hybrid DFT (HSE06) gives monoclinic As2 Ba2 Ge1 in No. 14 an onset of strong absorption (10 per μm) of 1.668 eV, a reflectance at 589 nm of 35.01 %, a refractive index at 589 nm of 3.637, an extinction coefficient at 589 nm of 0.940, a refractive index at 193 nm of 1.520 and an extinction coefficient at 193 nm of 1.993.
DFT (r2SCAN) gives the (0001) facet of hexagonal In2 Ir1 Zn1 in No. 194 (film thickness 8.6 Å) a mean distance to the nearest neighbour of 2.693 Å, a distance between the film's outermost nuclei of 7.111 Å and a shortest distance between two atoms of 2.578 Å.
DFT (r2SCAN) predicts that orthorhombic Ag1 S4 Sc5 Se4 in No. 44 has an electron effective mass of 0.65 electron masses.
PBEsol+DMFT predicts that an ultrathin sheet of tetragonal Bi1 Ti1 in No. 129 (2-layer) has a largest lasting moment of a d shell in the paramagnet of 0.177 μB, a largest instantaneous moment of a d shell of 1.669 μB and a mass enhancement of the quasiparticles of 1.179.